First-principles data

Y at the Zr position in ZrPtGa in #190 (1 in every 12 substituted) was studied in HSE06, where its electronic density of states near the Fermi level (within about 0.4 eV) equals 0.269 states/eV per atom.
Within HISS, the neutral Si vacancy (site 10 of 13) in Ge2Si13C in #8 (32-atom simulation cell) (remark: doubtful: a label or description may not fit the structure that was computed) is found to have an electronic density of states near the Fermi level (within about 0.4 eV) of 0.131 states/eV per atom.
Within r2SCAN+SOC, Hf at the Y position (next to 2 Pt, 1 S and 3 Se) in Y4PtSe2S in #10 (1 in every 16 substituted) is found to have an electronic density of states near the Fermi level (within about 0.4 eV) of 0.502 states/eV per atom.
Pd at the Pt position (site 2 of 3) in Pt5Zn in #123 (1 in every 20 substituted) was studied in PBEsol, where its electronic density of states near the Fermi level (within about 0.4 eV) equals 1.064 states/eV per atom.
InAl2PAs2 in #12 was studied in r2SCAN, where its electronic density of states near the Fermi level (within about 0.4 eV) equals 0.348 states/eV per atom.
Within HSE06, the neutral Zn vacancy (site 3 of 4) in Mg3RhZn8 in #8 (36-atom simulation cell) (remark: doubtful: a label or description may not fit the structure that was computed) is found to have an electronic density of states near the Fermi level (within about 0.4 eV) of 0.217 states/eV per atom.
SrCaZn2Si2 in P-3m1 was studied in TASK, where its electronic density of states near the Fermi level (within about 0.4 eV) equals 0.167 states/eV per atom.
Within HSE06, Sn substituting for In in CuIn in P63/mmc (1 in 12) (remark: doubtful) is found to have an electronic density of states near the Fermi level (within about 0.4 eV) of 0.334 states/eV per atom.
Within HISS, Fe3Pt2Ni5 in P4/mmm is found to have an electronic density of states near the Fermi level (within about 0.4 eV) of 0.344 states/eV per atom, a spin polarization near the Fermi level of -36.88 % and a largest on-site spin moment of 3.441 μ_B.
A neutral Pd vacancy (10-fold site) in ScPd7As2 in I4/mmm (30-atom cell) was studied in r2SCAN, where its electronic density of states near the Fermi level (within about 0.4 eV) equals 0.377 states/eV per atom.
Neutral Ga on the Rh site (5-fold site) in Y2Rh3GaGe4 in #115 (30-atom simulation cell) was studied in HSE06, where its electronic density of states near the Fermi level (within about 0.4 eV) equals 0.302 states/eV per atom.
TaW3S2Se6 in #6 was studied in r2SCAN+rVV10, where its electronic density of states near the Fermi level (within about 0.4 eV) equals 0.242 states/eV per atom.
Within r2SCAN+SOC, S at the B position in BaIrRhB2 in #119 (1 in every 10 substituted) is found to have an electronic density of states near the Fermi level (within about 0.4 eV) of 0.299 states/eV per atom.
The neutral N interstitial in In7Te in #225 (32-atom simulation cell) was studied in PBEsol, where its electronic density of states near the Fermi level (within about 0.4 eV) equals 0.458 states/eV per atom.
Within SOGGA, the neutral Ta vacancy in TaSi3C4 in #38 (32-atom simulation cell) is found to have an electronic density of states near the Fermi level (within about 0.4 eV) of 0.099 states/eV per atom.
Within OFR2, TiIrSi in Pnma is found to have an electronic density of states near the Fermi level (within about 0.4 eV) of 0.636 states/eV per atom.
Within LDA, W substituting for Ta in TaNbCAs in P63mc (1 in 8) is found to have an electronic density of states near the Fermi level (within about 0.4 eV) of 0.361 states/eV per atom.
The neutral Hf vacancy (site 2 of 3) in Hf5In3 in #65 (32-atom simulation cell) was studied in HISS, where its electronic density of states near the Fermi level (within about 0.4 eV) equals 0.614 states/eV per atom.
Sr at the Nb position (site 1 of 3) in niobium(IV) selenide in #187 (1 in every 12 substituted) was studied in rVV10, where its electronic density of states near the Fermi level (within about 0.4 eV) equals 0.677 states/eV per atom.
Sc at the Zr position in Zr2Zn3Al3 in #47 (1 in every 8 substituted) was studied in HSE06, where its electronic density of states near the Fermi level (within about 0.4 eV) equals 0.238 states/eV per atom.
La2CuSi2 in #12 was studied in AM05, where its electronic density of states near the Fermi level (within about 0.4 eV) equals 0.643 states/eV per atom.
RhPtPd4 in C2/m was studied in HSE12, where its electronic density of states near the Fermi level (within about 0.4 eV) equals 1.029 states/eV per atom.
Zn substituting for Ga (next to 12 Fe) in Fe7Ga3 in P-1 (1 in 9) was studied in PBEsol, where its electronic density of states near the Fermi level (within about 0.4 eV) equals 0.734 states/eV per atom, its spin polarization near the Fermi level equals -34.23 %, its net spin magnetization integrated over the cell equals 46.12 μ_B and its largest on-site spin moment equals 2.344 μ_B.
Within rVV10, SnPtS2Te2 in #6 is found to have an electronic density of states near the Fermi level (within about 0.4 eV) of 0.284 states/eV per atom.